Within r2SCAN+rVV10, CaPt2Ga2 in P4/nmm is found to have a volume per atom of 18 Å3/atom.

The (1 0 0) facet of Fe₂Ir₅Ni₂ in C2/m (10.5 Å thick film) was studied in PET-OMat-S (machine-learned potential) (remark: not the ground state), where its specific surface energy equals 3.1 J/m².

Within MS0, Sc₃RhNi₂Si₃ in Amm2 is found to have a DOS near E_F (about ±0.4 eV) of 0.455 states/eV per atom.

Within rVV10, a Cu atom occupying a Nb lattice site (Cu_Nb) (site 2 of 2) in NbSe₂ in P6₃/mmc (1/12 substitution) is found to have a substitutional energy of 3.5 eV.

Within rev-vdW-DF2, neutral C in an interstitial position (Cᵢ) in Ca₃MgPd₈ in Cm (calculated in a cell of 36 atoms) is found to have a DOS near E_F (about ±0.4 eV) of 0.517 states/eV per atom.

Within DFT-r2SCAN, a Se atom occupying a Cu lattice site (Se_Cu) in stannite Cu₂ZnSiTe₄ (1/10 substitution) is found to have a substitutional energy of 1.9 eV.

Within r2SCAN+SOC, a neutral vacancy on the Ti sublattice (V_Ti) (site 3 of 4) in Ti₈Ru₃Pd in P4/mmm (48 atoms per supercell, pure elements as reference) (remark: doubtful: it includes the strain energy of another functional's geometry) is found to have an energy of formation of 3.6 eV.

The (110) surface of Fr3IrF6 in Fm-3m (10.2 Å film) was studied in HSE12s, where its theoretical smallest direct gap equals 3.244 eV.